{"formula": "C22H8S6", "sg": "No. 2", "xc": "PBEsol+D3(BJ)", "electron effective mass [m0]": 6.29}
{"formula": "Mg3Hg2ZnTe6", "sg": "Cm", "xc": "MACE-MPA-0 (machine-learned potential)", "K0 [GPa]": 36}
{"formula": "Y4CdAuZn2", "sg": "Pmm2", "xc": "vdW-DF-cx", "electronic density of states near the Fermi level (within about 0.2 eV) [states/eV per atom]": 0.903}
{"formula": "Fr4AuBr3", "sg": "Cmmm", "xc": "PBEsol", "theoretical energy gap [eV]": 3.06}
{"formula": "Na2AgCuTe2", "sg": "No. 187", "xc": "PBEsol", "theoretical direct band gap [eV]": 0.248}
{"formula": "In2B2Al3As7", "sg": "No. 160", "case": "-2% (0001) biaxial strain", "xc": "LDA", "V/N [Å3/atom]": 20.5}
{"formula": "C2H5N7O4", "sg": "No. 14", "case": "under 1 GPa", "xc": "r2SCAN+D3(BJ)", "lowest Γ-point phonon frequency excluding acoustic modes (imaginary reported as negative) [1/cm]": 49.05}
{"formula": "ZrScRu7", "sg": "Cm", "xc": "PBEsol", "E_form [eV per atom]": -0.07}
{"formula": "Sr3Ta2TiO9", "sg": "No. 164", "case": "-0.8% [11-20] uniaxial strain", "xc": "PBEsol+D3(BJ)-ATM", "electronic density of states near the Fermi level (within about 0.4 eV) [states/eV per atom]": 0.213, "strain energy per atom [meV/atom]": 0.570, "uniaxial stress (+ tensile, − compressive) [GPa]": -1.836}
{"formula": "Y2Co4Si3P", "sg": "P4mm", "xc": "PBEsol", "electronic density of states near the Fermi level (within about 0.2 eV) [states/eV per atom]": 0.626, "spin polarization near EF [%]": 15.65, "maximum site-projected spin moment [μ_B]": 0.319}
{"formula": "Ca2RhAlO6", "sg": "No. 12", "xc": "HSE06", "maximum site-projected spin moment [μ_B]": 1.169}
{"formula": "ZrTe5", "sg": "No. 63", "experimental value": "optical gap 0.03 eV (single crystal, 3e+16 carriers per cm³, low-carrier sample A, absorption onset well above the 6 meV band gap, optical conductivity)", "xc": "revPBE0", "theoretical direct band gap [eV]": 0.531}
{"formula": "LiTiRhSn", "sg": "F-43m", "case": "on the lattice of LiZrRhSn", "xc": "r2SCAN", "elastic stiffness coefficient c44 [GPa]": 61.50, "νH": 0.278, "longitudinal wave velocity of the polycrystalline aggregate [km/s]": 4.739, "vt (polycrystal) [km/s]": 2.626, "ΘD (elastic) [K]": 340.2}
{"formula": "Ti4CoAl3", "sg": "No. 8", "xc": "PET-OMat-S (machine-learned potential)", "K0 [GPa]": 115}
{"formula": "C10H5ClF2N2OS", "sg": "No. 2", "xc": "LDA", "remark": "doubtful", "electron effective mass [m0]": 4.04}
{"formula": "Sr2PtZn", "sg": "R3m", "xc": "PET-MAD-S 1.6 (machine-learned potential)", "polycrystalline shear modulus in the Voigt-Reuss-Hill approximation [GPa]": 15.32, "Hill-averaged Young's modulus [GPa]": 39.97, "elastic stiffness coefficient c11 [GPa]": 65.72, "elastic stiffness coefficient c12 [GPa]": 33.82, "elastic stiffness coefficient c13 [GPa]": 17.94, "elastic stiffness coefficient c33 [GPa]": 46.53}
{"formula": "Ag3Au3In2", "sg": "No. 5", "case": "+1% (001) biaxial strain", "xc": "r2SCAN", "maximum first-shell bond length around indium [Å]": 3.028, "strain along the (001) plane normal [%]": -1.431}
{"formula": "Cu4CdHgSn2Te8", "sg": "Amm2", "case": "at 2 GPa", "xc": "SCAN0", "theoretical energy gap [eV]": 1.14}
{"formula": "Sr3Al2O6", "sg": "No. 167", "xc": "PBEsol", "electron effective mass [m0]": 0.41}
{"formula": "NiPdZn10", "sg": "Imm2", "case": "+1.5% uniaxial strain along [010]", "xc": "MACE-MPA-0 (machine-learned potential)", "V/N [Å3/atom]": 14.1}
{"formula": "Pb3STeSe", "sg": "C2/m", "case": "-1.2% biaxial strain in the (100) plane", "xc": "HSE06", "electron effective mass [m0]": 0.15}
{"formula": "Zr2IrPt3Si4", "sg": "No. 115", "xc": "r2SCAN", "electronic density of states near the Fermi level (within about 0.2 eV) [states/eV per atom]": 0.162}
{"formula": "CoFCl", "sg": "No. 11", "case": "parallel spins", "xc": "HSE06", "theoretical energy gap [eV]": 3.56}
{"formula": "ordered CdS0.25Se0.25Te0.5", "sg": "No. 121", "xc": "rVV10", "V/N [Å3/atom]": 32.1}